{"formula": "(11-21) Ag1 In1 S2 surface", "sg": "P63mc", "xc": "r2SCAN", "surface energy [J/m2]": 0.43}
{"formula": "LiLu(NO3)4", "sg": "P1", "case": "(110) surface", "xc": "r2SCAN", "surface energy [J/m2]": 0.08}